Calculated properties

According to an optimally tuned hybrid (PBE-based, with a spin-orbit correction), BiSc2SbO8 (space group P2/c) has a calculated excess of the least direct gap over the band gap, by the optimally tuned hybrid of 0.00 eV.

According to an optimally tuned hybrid (PBE-based, with a spin-orbit correction), RbPb4(AsO4)3 (space group P63, #173) has a calculated excess of the least direct gap over the band gap, by the optimally tuned hybrid of 0.10 eV.